First-principles data

Compound  Space group  Case  Method  Remark  Result
SrZnGa  Imm2  (100)-oriented surface, 9.2 Å film  r²SCAN+SOC  -  electronic DOS in a window of about ±0.2 eV centered on the Fermi energy 0.474 states/eV per atom
Cu3In  P63/mmc  (0001) surface, 10.7 Å film  PBEsol+D3(BJ)  -  electronic DOS in a window of about ±0.2 eV centered on the Fermi energy 0.358 states/eV per atom
Ti6Ir5  Cmmm  (010)-oriented surface, 6.3 Å film  HSE  -  electronic DOS in a window of about ±0.2 eV centered on the Fermi energy 0.423 states/eV per atom
In5P3As2  R-3m  (11-20)-oriented surface, 7.8 Å film  HSE  doubtful  electronic DOS in a window of about ±0.2 eV centered on the Fermi energy 0.231 states/eV per atom
BaY2S3  P-3m1  (10-10)-oriented surface, 13.8 Å film  optPBE-vdW  -  electronic DOS in a window of about ±0.2 eV centered on the Fermi energy 0.472 states/eV per atom
ScRhCoIn  F-43m  -  GGA-PBEsol  -  electronic DOS in a window of about ±0.2 eV centered on the Fermi energy 0.311 states/eV per atom; mean Fermi speed 3.582 10⁵ m/s; Voigt–Reuss–Hill shear modulus 75.15 GPa; Young's modulus E in the Hill approximation 194.7 GPa; C11 237.8 GPa; C12 119.2 GPa
La2Mn2O3Se2  I4/mmm  (100)-oriented surface, 8.1 Å film  WC  not the ground state  electronic DOS in a window of about ±0.2 eV centered on the Fermi energy 0.284 states/eV per atom; degree of spin polarisation around EF -45.21 %; max. atomic spin moment ms 4.258 μB
Ga2Al3O8  C2/m  (100)-oriented surface, 9.0 Å film  HSE  -  electronic DOS in a window of about ±0.2 eV centered on the Fermi energy 0.391 states/eV per atom